formula  space group  system  method  remark  result
alpha-quartz SiO2  P3221  C on Si's site, charge -1, spin 1/2, about C1 symmetry, nucleus: O with 1 C at 1.33 Å and 1 Si at 1.60 Å, 1.33 Å from the atom with the most spin  DD-PBE0 on HSE06 geometries  this charge is never the stable one  isotropic part of the ¹⁷O hyperfine tensor -85.2 MHz; anisotropic ¹⁷O hyperfine coupling constant b (A∥ = a + 2b) -12.6 MHz; quadrupolar coupling constant χ of oxygen-17 -10.4 MHz; atomic spin population (Voronoi partitioning) 0.076 electrons
monoclinic HfO2  -  Fe_Hf defect, charge -1, spin 5/2, about C1 symmetry, nucleus: O with 3 Hf at 2.11 to 2.19 Å and 1 Fe at 2.30 Å, 2.3 Å from the atom with the most spin  r2SCAN on HSE06 geometries  in a test radical the isotropic part was over 25% off the all-electron value  isotropic part of the ¹⁷O hyperfine tensor -7.71 MHz; anisotropic ¹⁷O hyperfine coupling constant b (A∥ = a + 2b) -1.97 MHz